crystal & space group & system & theory & remark & result \\
\hline
polar orthorhombic HfO$_2$ & Pca2$_1$ & Ti at the Hf position paired with Zr at the Hf position, charge +1, spin 1/2, about C1 symmetry, nucleus: Zr with 7 O at 2.01 to 2.51 Å, part of the defect, 4.68 Å from the atom with the most spin & r2SCAN on HSE06 geometries & hardly checked against measurements for such a metal; a lower, rearranged state exists; the isotropic part is numerically unsure by about 3 MHz; the electron may be partly the host's own; the isotropic part lacks core polarization; in a test radical the isotropic part was over 25% off the all-electron value & isotropic ⁹¹Zr HFCC 0.17 MHz \\
Ti diffusion along the (20$\bar{2}$1)[1$\bar{2}$10] symmetric tilt grain boundary in hcp Ru & - & - & r²SCAN & this method missed its lab check & migration energy of the substitutional titanium–ruthenium vacancy complex along [1$\bar{2}$10] 1.75 eV; migration energy of the substitutional titanium–ruthenium vacancy complex along [10$\bar{1}$$\bar{4}$] 3.12 eV \\
interstitial Re in amorphous Ta$_{50}$C$_{25}$N$_{25}$ & - & relaxed from the largest voids, mean over sites & r²SCAN & a learned potential made the glass & Re Bader charge at the local minimum 0.10 e; QTAIM atomic volume of Re at the equilibrium position 15.9 Å^3; local moment on the Re atom at its resting site 0 Bohr magnetons; d$_{min}$(Re–X) at rest, X = any neighbouring atom 2.10 Å \\
MgCl$_2$ (10$\bar{1}$4) surface & - & reaction Mg* + 2 Cl* + 2 CH3SH(g) → Mg vacancy + Mg(SCH3)2(g) + 2 HCl(g) at a top Mg atom (originally bonded to 5 Cl), 1.56 nm² cell & r2SCAN+rVV10 & this method missed its lab check on which materials etch & overall energy of reaction per atom etched 5.22 eV \\
HfZrO$_4$ & Pc & F at the O position paired with F at the O position, polar orthorhombic phase, Hf and Zr in alternate (001) planes, charge -1, spin 1/2, on the O site with 1 Hf and 2 Zr at a mean 2.11 Å and the O site with 1 Hf and 2 Zr at a mean 2.11 Å, about C1 symmetry, nucleus: Zr with 5 O at 2.17 to 2.80 Å and 2 F at 2.20 to 2.32 Å, with the most spin & r2SCAN on HSE06 geometries & hardly checked against measurements for such a metal; this charge is never the stable one; much of the isotropic part may be the PAW potential's error; the isotropic part is numerically unsure by about 3 MHz; the orbital term is left out, and may be large; the isotropic part lacks core polarization; in a test radical the isotropic part was over 25% off the all-electron value & isotropic ⁹¹Zr HFCC -3.32 MHz \\
β-Si3N4(0001) with 6.0 NH2 and 6.0 NH per nm² & - & band of the symmetric N-H stretch of weakly hydrogen-bonded NH2 bonded to Hf and Si (one mode per cell) at the reacting site before the step N-HfCl3* + N2H4 → N-HfCl2(NHNH2)* + HCl (earlier: HfCl4 binds at N-H and loses Cl as HCl), 1.5 nm² cell & PBEsol & not checked against measurements & integrated IR absorption intensity per cell, polarised along the surface normal 1.2 km/mol \\
tetragonal (P42/nmc) phase of Hf$_{0.5}$Zr$_{0.5}$O$_2$ doped with La on 12.5% of cation sites, with 3.12% of the O sites vacant for charge compensation & - & clamped to the polar phase's (111) plane at +2% biaxial strain, in its own lowest orientation, one quasi-random Hf14Zr14La4O62 cell & PBEsol & the same calculation in r2SCAN+rVV10 missed its lab check; the polar phase is strongly distorted; the tetragonal cell is distorted, and is tetragonal only on average & total energy difference with respect to the Pca2_1 ferroelectric film -37.6 meV per formula unit \\
beta-Ga$_2$O$_3$ & - & Co at the Ga position, on the Ga site with 6 O neighbours at a mean 2.00 Å, net spin 2 μB at charge 0 and 3 μB at charge -1, in a metastable form at charge 0 & HSE06 & a lower electronic state was found; the host also self-traps holes; such values missed their lab check & photoluminescence linewidth at 0 K for recombination of a valence-band hole with the defect in charge state -1 0.56 eV \\
4H-SiC & - & Al at the Si position paired with O at the C position, 4H polytype, charge -1, on the Si site with 4 C at 1.88 to 1.89 Å and the C site with 4 Si at 1.88 to 1.90 Å & r²SCAN & - & QTAIM charge of a single C atom 3.0 Å away from the defect centre -2.73 e; QTAIM charge of a single Si atom 3.2 Å away from the defect centre 2.74 e; QTAIM charge of a single C atom 3.5 Å away from the defect centre -2.75 e; QTAIM charge of a single Si atom 3.5 Å away from the defect centre 2.75 e; QTAIM charge of a single Si atom 3.6 Å away from the defect centre 2.72 e; QTAIM charge of a single C atom 3.6 Å away from the defect centre -2.75 e \\
alpha-Al2O3 & R-3c & Ca on Al's site next to La on Al's site, charge 0, spin 1/2, about C1 symmetry, nucleus: Ca with 6 O at 2.03 to 2.47 Å, part of the defect, 2.47 Å from the atom with the most spin & HSE06 & the isotropic part lacks core polarization & ⁴³Ca Fermi contact coupling 4.12 MHz; anisotropic ⁴³Ca hyperfine constant b (A∥ = a + 2b) -0.22 MHz \\
amorphous In-Ga oxide (In:Ga = 3:1) & - & O atom (of a hydroxyl; neighbours Ga at 2.24 Å (which has 6 O), In at 2.26 Å (5 O), In at 2.28 Å (6 O); H at 0.969 Å; 0.97 Å from the defect) at interstitial H (charge -1; as a hydroxyl; nearest metals Ga at 2.4 Å, In at 2.6 Å, In at 2.7 Å, In at 2.8 Å and In at 2.9 Å) & r²SCAN & not checked against measurements; a learned potential made the glass; metals trap two of the electrons, and in HSE06 such forms are almost never as stable as charge +1; includes a lasting rearrangement of the glass; without the cell's charged background, about 0.2 eV higher per unit of positive charge; with the core hole its sign may differ & ΔE$_B$(O 1s, initial state) with respect to the pristine-film O average 0.76 eV; O 1s binding energy shift in the initial-state approximation, relative to the same atom without the defect 1.49 eV \\
O vacancy with added NH near the interface of Al2O3 on Al0.25Ga0.75N(0001) & - & 0.8 Å into the amorphous Al2O3 from interface 1, the Ga face, (0001), of Al0.25Ga0.75N against Al2O3 & r²SCAN & one site in one model; shallow levels aren't counted & charge state stable throughout the band gap of Al$_{0.25}$Ga$_{0.75}$N 0.00 e \\
amorphous In-Ga-Zn-O (In:Ga:Zn = 10:1:1) & - & O atom (of a hydroxyl; neighbours Zn at 1.93 Å (which has 5 O), In at 2.08 Å (6 O); H at 0.996 Å; 1.0 Å from the defect) at interstitial H (charge +1; as a hydroxyl; nearest metals In at 2.6 Å, In at 2.6 Å, Zn at 2.7 Å, In at 2.8 Å and In at 3.3 Å) & HSE06 on r2SCAN geometries & such values missed their lab check; a learned potential made the glass; the sign means little, as η is near 1 & C_Q(¹⁷O) 4.20 MHz; quadrupolar asymmetry parameter η$_Q$ 0.94 \\
amorphous Ga-Zn-O with Ga:Zn = 5:1 & - & O atom (bonded to 3 Ga; 3.28 Å from the defect) at interstitial H (charge -1; as a hydroxyl; nearest metals Zn at 2.3 Å, Ga at 2.3 Å, Ga at 2.4 Å, Ga at 2.7 Å and Ga at 3.0 Å) & r²SCAN & such values missed their lab check; a learned potential made the glass; metals trap two of the electrons; includes a lasting rearrangement of the glass & C_Q(¹⁷O) 5.51 MHz; quadrupolar asymmetry parameter η$_Q$ 0.12 \\
quartz (SiO$_2$) & P3$_2$21 & Al at the Si position paired with a missing O atom, net spin 0 μB at charge +1 and 1 μB at charge 0, in a metastable form at charge 0 & r²SCAN & one charge is never the lowest (negative U); such energies were too low in their lab check & vertical optical transition energy for electron ionization at q = 0 3.55 eV; photon energy of vertical emission on hole capture at charge 0, if radiative 3.06 eV \\
amorphous In-Ga-O with In:Ga = 2:1 & - & In atom (bonded to 6 O and 1 H; to 6 O without the defect; 2.13 Å from the defect) at interstitial H (charge -1; as H on metal; nearest metals In at 1.8 Å, In at 2.0 Å, In at 2.1 Å, Ga at 3.2 Å and In at 3.5 Å) & LAK on r2SCAN geometries & such values missed their lab check, which had only other elements; a learned potential made the glass; usually not the lowest form at this charge & ¹¹⁵In C_Q -221 MHz \\
gas-phase reaction Ti(SiH3)(OMe)3 → Ti(OMe)3 + SiH3 & - & - & ωB97M-V//PBE0-D3(BJ) & not checked against measurements & reaction Gibbs free energy at 500 K and 1 bar 106 kJ mol⁻¹; reaction Gibbs free energy at 700 K and 1 bar 70 kJ mol⁻¹ \\
the reaction N2H4* → NH2NH* + H* on Mo(321) precovered with 10.8 F per nm² & - & 1.11 nm² cell & harmonic transition-state theory on RPBE//rev-vdW-DF2 & - & log10 of the site-normalized backward rate constant in s⁻¹ at unit coverages, 300 °C 4.1 \\
amorphous Hf2Si2O5N2 & - & reaction Si-O + HCl → Si-Cl + H-O of one molecule with one Si-O bond, at the bond with the lowest transition state found & rev-vdW-DF2 on r2SCAN+rVV10 geometries & barely checked against measurements; a learned potential made the glass; probably about 0.2 eV too low, to judge by coupled cluster on molecules; the search is unsure in glasses with a metal; the molecule may have easier ways to react; the attacked bond doesn't fully break; a higher saddle may lie on the way; includes the molecule's move from another atom, where it may react more easily & activation energy E$_a$ from the lowest-energy pre-reaction state at the bond 0.37 eV \\
Al_Ta in the TiN(001)/a-Ta$_2$O$_5$/TiN(001) stack with 5.2 excess O per nm² & - & 10.0 Å from the electrode's outer plane at interface 1, in the amorphous Ta2O5, at a site bonded to 7 O, 8.6×10¹³ per cm² & HSE06 & one site in one model & defect charge q for the Fermi level at that of the electrode -2 e; Bader electrons gained by the electrode from the defect -0.56; nearest-neighbour distance of the Al atom (Al–O) 1.810 Å; net atomic charge of Al from Bader analysis 2.59 e \\
Mo$_2$C(001) & Pbcn & ζ-Fe2N-type structure, axes a < c < b, 15.6 Å slab, relaxed in the 1×1 cell, a cut that shares one atomic plane's atoms between the two sides, with C outermost on both sides, for the outermost C atom & r²SCAN & - & atomic displacement along the outward surface normal from the bulk-truncated position -0.17 Å; displacement parallel to the surface from the ideal bulk site 2.14 Å; q$_{Bader}$ -1.11 e; closest C-Mo contact 1.94 Å \\
aqueous equilibrium [Ce(H2O)8]³⁺ + CH3O3S⁻ ⇌ [Ce(CH3O3S)(H2O)8]²⁺ & - & ligand, in any protonation state: methanesulfonate & ωB97M-V/SMD//B3LYP-D4 with no outer waters & this method missed its lab check; the method's mean absolute error on like measurements is 9.3 log units & log10 K$_{assoc}$ at T = 25 °C 1.7; ΔG° of reaction at 25 °C -9.9 kJ mol⁻¹ \\
monoclinic ZrO2 & P21/c & Ca on Zr's site next to Ta on Zr's site, charge 0, spin 1/2, about C1 symmetry, nucleus: Zr with 7 O at 2.04 to 2.27 Å, 2.13 Å from the atom with the most spin & DD-PBE0 on HSE06 geometries & this charge is never the stable one; the isotropic part is numerically unsure by about 3 MHz; the isotropic part lacks core polarization & isotropic ⁹¹Zr HFCC 11.3 MHz \\
the reaction Rh(cod)(Cp)* → Rh(cyclo[CCHCHCHCH])(cod)* + H* on Rh(100) & - & cod: 1,5-cyclooctadiene & RPBE//rev-vdW-DF2 & this method puts whole depositions too far uphill; an adsorbate's ring lies on the surface, and has nearly left its metal & surface reaction energy ΔE, each adsorbate in its own cell -1.06 eV \\
Ga3AlP4 & P-43m & Cr on Ga's site, an ordered alloy & HSE06 & this method missed its lab check on levels & zero-phonon line energy E$_{ZPL}$ for capture of an electron by the defect with charge 0 1.32 eV; Franck–Condon relaxation energy on electron trapping by the 0 charge state 0.20 eV; mean phonon energy ħω for electron capture at q = 0 36 meV; Huang–Rhys factor (lower bound) for electron capture in the 0 charge state 5.5; classical barrier for nonradiative electron capture in the 0 charge state 1.56 eV; luminescence band maximum for radiative capture of an electron by the defect with charge 0 1.12 eV \\
amorphous In-Ga-Zn-O (In:Ga:Zn = 2:1:3) & - & Zn atom (bonded to 3 O at 1.88 to 1.99 Å), defect-free, quenched sample 3 & r²SCAN & such values missed their lab check; a learned potential made the glass & zinc-67 quadrupolar coupling C_Q 49.2 MHz; quadrupolar asymmetry parameter η$_Q$ 0.47 \\
gaseous ZnEt2(py) & - & name: diethyl(pyridine)zinc & G0W0@ωB97X-D3(BJ)//ωB97X-D3(BJ) & not checked against measurements & IE of occupied level 2, numbered from the top with degenerate levels merged 9.0 eV; IE of occupied level 3, numbered from the top with degenerate levels merged 10.2 eV; IE of occupied level 4, numbered from the top with degenerate levels merged 11.3 eV; IE of occupied level 5, numbered from the top with degenerate levels merged 11.6 eV; IE of occupied level 6, numbered from the top with degenerate levels merged 11.6 eV; IE of occupied level 7, numbered from the top with degenerate levels merged 11.9 eV \\
gaseous NiCl2(py) & - & name: dichloro(pyridine)nickel & binary-encounter-Bethe (BEB) theory on Hartree-Fock orbitals with an ωB97M-V threshold & not checked against measurements & total electron impact ionisation cross-section at 10 eV 0.00620 Å² \\
wurtzite AlN & P63mc & Ca on Al's site next to interstitial H, charge +1, spin 1/2, about C1 symmetry, nucleus: Al with 4 N at 1.86 to 1.90 Å, 1.9 Å from the atom with the most spin & DD-PBE0 on HSE06 geometries & the isotropic part lacks core polarization & isotropic component of the aluminum-27 hyperfine interaction -28.0 MHz; ²⁷Al anisotropic hyperfine constant b (A∥ = a + 2b) 0.91 MHz \\
the reaction Zr(N(CH3)2)2* → Zr(CH3NCH2)(N(CH3)2)* + H* on Al-terminated D023-ZrAl3(110) & - & - & optB88-vdW//rev-vdW-DF2 & this method puts whole depositions too far uphill & surface reaction energy ΔE, each adsorbate in its own cell 0.04 eV \\
a Si dangling bond (backed by two Si and one Ge) near the interface of SiO2 on Si0.5Ge0.5(001) strained to Si & - & 0.8 Å into the Si0.5Ge0.5 from interface 2, total charge 0, reaction: Si-H + HF → Si-F + H2 & HISS & one path at one site in one model; the reactants have a lower arrangement; not checked against measurements & E$_a$ (forward) 1.64 eV; ΔE = E$_{final}$ − E$_{initial}$ -0.28 eV \\
HfB$_2$ & P6/mmm & vacancy-mediated migration of Na, on Hf's site, paired with a vacancy of Hf, rich limits set by the pure elements or spontaneous vacancies, ignoring other compounds & PBEsol on r2SCAN geometries & the same calculation in r2SCAN missed its lab check; may not be converged with the cell's size; diffusion in real samples may be far faster & activation energy for diffusion including vacancy formation in the hafnium-rich limit 11.21 eV; activation energy for diffusion including vacancy formation in the boron-rich limit 7.97 eV \\